DFT results

Formula  Space group  Method  ΔHf [eV/atom]
ordered Ta0.5Nb0.5N  Pmma  TM  -1.23